DFT results

formula, space group, system, expt., method, remark, mean electron effective mass [electron masses]
rhombohedral Hf3ZrS8, "R-3m, rhombohedral", under uniaxial strain of +1.2% in the [1-100] direction, -, rev-vdW-DF2, -, 0.45
α-Mg2C3, -, -, -, PBEsol+D3(BJ), -, 0.44
zinc-blende BeSe, -, -3% biaxial (111) strain at constant perpendicular cell length, -, GLLB-SC, -, 0.34
triclinic GaVO4, "P1, triclinic", -, -, SOGGA, doubtful, 5.65
Cs2InSb, P21/m, "+1% uniaxial strain along [010], other dimensions held", -, revTPSS, doubtful, 1.01
triclinic C11H15CuCl2N2O2, "P1, triclinic", at 1 GPa, -, r2SCAN+D3(BJ), doubtful, 5.42
NaAlSiO4, C2, -, -, DFT-LDA, -, 0.49
Ba2SrMgS4, P2/m, -, -, GGA-PBEsol, -, 0.44
triclinic C12H10Cl2HgN2O4, "P-1, triclinic", at 0.5 GPa, -, rVV10, -, 4.15
MgGe2I6, C2/m, -, -, r2SCAN+rVV10, -, 0.48
B6As5Sb, Cm, +1% biaxial strain in the (001) plane, -, GFN1-xTB (tight binding), -, 0.35
C2H8Cl2N4S2Zn, P-1, -, -, r2SCAN+D3(BJ), doubtful, 4.32
monoclinic AgAuN2O6, "P2, monoclinic", at 8 GPa, -, GGA-PBEsol, -, 1.68
Ga2Al5P4As3, R3m, on the lattice of In2Al5P4As3, -, GGA-PBEsol, doubtful, 0.09
MgMn2Hg2Te5, Cm, -, -, r²SCAN, -, 0.08
tetragonal NaCaIrH6, "P4_2/mmc, tetragonal", -, -, GGA-PBEsol, doubtful, 0.53
Al5PSb4, R3m, +1.5% biaxial strain in the (0001) plane, -, DFT-LDA, doubtful: the gap is so narrow that the bands may be inverted, 0.12
orthorhombic NaO, "Cmce, orthorhombic", -, -, HSE03, -, 0.90
MgCd3SeTe3, R3m, -, -, BLYP, -, 0.09
rhombohedral CdS, "R-3m, rhombohedral", -, "CdS (hexagonal, P63mc): electron mass 0.21 m_e", r2SCAN+D3(BJ), -, 0.15
rhombohedral Au3NbS3Se, "R3m, rhombohedral", -, -, M06-SX, -, 0.30
CaCdAs, C2/m, -, -, r²SCAN, -, 0.29
tetragonal Cs4KCuO2Te, "P4/mmm, tetragonal", -, -, r²SCAN, -, 0.48
tetragonal CuMn2InS4, "I-42m, tetragonal", lattice parameters set to CuMn2InSe4 values, -, DFT-LDA, -, 0.20